Computed values

RPBE predicts that face-centered cubic gold (remark: not checked against measurements) has a squared Drude plasma energy of 74.6 eV².
r2SCAN predicts that trigonal intermetallic Pd2In3 [P-3m1, No. 164] (remark: not checked against measurements) has a squared Drude plasma energy (along a) of 38.6 eV² and a squared Drude plasma energy (along c) of 23.8 eV².
RPBE gives cubic intermetallic LiPdIn2 [Fm-3m, No. 225] (remark: not checked against measurements) a squared Drude plasma energy of 46.8 eV².
PBEsol predicts that cubic intermetallic PdAl [P2_13, No. 198] (remark: not checked against measurements) has a squared Drude plasma energy of 16.3 eV².
PBEsol predicts that α-titanium (remark: not checked against measurements; the lattice has imaginary phonons at 295 K in one or more functionals) has a squared Drude plasma energy (along a) of 15.3 eV² and a squared Drude plasma energy (along c) of 16.2 eV².
RPBE gives L12 Pd3Sc [Pm-3m, No. 221] (remark: not checked against measurements) a squared Drude plasma energy of 21.4 eV².
r2SCAN predicts that LaPt [Cmcm] (remark: not checked against measurements) has a squared Drude plasma energy (along a) of 27.3 eV², a squared Drude plasma energy (along b) of 21.0 eV² and a squared Drude plasma energy (along c) of 36.7 eV².
r2SCAN predicts that Nb [Im-3m] (remark: not checked against measurements) has a squared Drude plasma energy of 85.9 eV².